First-principles data

* a-InGaZnO4 (cooling rate 3 K/ps), Ga atom (bonded to 4 O; 3.85 Å from the defect) at an O vacancy (charge 0; the missing O was bonded to 2 In and 1 Zn; nearest metals Zn at 1.6 Å, In at 1.9 Å, In at 1.9 Å, Ga at 3.3 Å and Zn at 3.6 Å): HSE06 on r2SCAN geometries (remark: such values missed their lab check; a learned potential made the glass) ⁷¹Ga NMR quadrupolar coupling parameter C_Q -28.1 MHz
* Mo(110)-(2×1)-O (θ = 1/2, 3-fold hollow sites), C atom (bonded to H and 2 C; one of 5 alike) of intact adsorbed aniline, adsorption density 0.89 nm⁻²: RPBE ΔSCF on r2SCAN+rVV10 geometries (remark: its lab check passed, but had no case like this) C 1s binding energy (referenced to the Fermi level, calibrated to one measured line) 284.39 eV
* HfO2 (Pca21), Ti on Hf's site, in its lowest form at each charge: hybrid DFT (HSE06) (remark: not checked against measurements) ΔE_f (q = 0) at a hydrostatic volume change ΔV/V_0 = -1.5% -89 meV, ΔE_f (q = 0) at a hydrostatic volume change ΔV/V_0 = +1.5% 60 meV, change in defect formation energy at -2% biaxial strain in the (001) plane for charge state 0 -209 meV, change in defect formation energy at +2% biaxial strain in the (001) plane for charge state 0 35 meV, ΔE_f (q = 0) at -1% strain under uniaxial stress along [100] -11 meV, ΔE_f (q = 0) at +1% strain under uniaxial stress along [100] -8 meV
* wurtzite AlN (P63mc), O on N's site next to interstitial H, charge +1, spin 1/2, about Cs symmetry, nucleus: N with 4 Al at 1.87 to 1.90 Å, 2.33 Å from the atom with the most spin, mean of 2 alike: r2SCAN on HSE06 geometries (remark: this charge is never the stable one; in a test radical the isotropic part was over 25% off the all-electron value) isotropic ¹⁴N hfcc 10.0 MHz, ¹⁴N dipolar HFCC A_dip (A∥ = A_iso + 2A_dip) 3.60 MHz
* amorphous InGaZnO_x (In/Ga/Zn molar ratio 1/3/6), Zn atom (bonded to 5 O at 1.98 to 2.35 Å), pristine structure from quench run 3: HSE06 on r2SCAN geometries (remark: such values missed their lab check; a learned potential made the glass) ⁶⁷Zn quadrupole coupling constant (C_Q) 29.5 MHz
* beta-silicon nitride, Mg_{Si}, M_tot = 2 μ_B at q = 0, M_tot = 1 μ_B at q = -1: DFT (r2SCAN) (remark: depends on the cell's size; such values missed their lab check) lattice relaxation energy in charge state 0, starting from the relaxed structure of charge state -1 0.25 eV, Huang–Rhys factor on the q = 0 potential energy surface, starting from the q = -1 structure 2.3, accepting-mode phonon energy ħΩ for charge state 0, along the 0/-1 configuration coordinate 54 meV, lattice relaxation energy in charge state -1, starting from the relaxed structure of charge state 0 0.27 eV, Huang–Rhys factor on the q = -1 potential energy surface, starting from the q = 0 structure 2.5, accepting-mode phonon energy ħΩ for charge state -1, along the 0/-1 configuration coordinate 67 meV
* F_O in amorphous Ga-Zn oxide (Ga:Zn = 2:1), O site, d(O–Ga) = 1.80, 1.84 Å and d(O–Zn) = 2.13 Å in the pristine structure, E_F = E_CBM, chemical potentials from ½F2 and ½O2: DFT (r2SCAN) (remark: a learned potential made the glass; not checked against measurements; one site in one model; the ion has left its site, so it's more like an interstitial near a neutral vacancy) formation energy of the defect in the -1 charge state 0.12 eV
* OH-terminated amorphous SiO2 (4.1 OH nm⁻²), N atom (in C12H33HfN4; bonded to H, 2 C and Hf; donating an H bond to O) of reacted Hf(NEtMe)4 (turned into C12H33HfN4 (with H from the slab, on O)), adsorption density 0.69 nm⁻²: HSE06 ΔSCF on r2SCAN+rVV10 geometries (remark: its lab check passed, but had no case like this; one small patch, and a learned potential made the glass; the surface is metastable, as it has a lower form; other products may be lower) E_B(N 1s) (adsorbate-free surface E_vac = 0, calibrated to one experimental line) 404.76 eV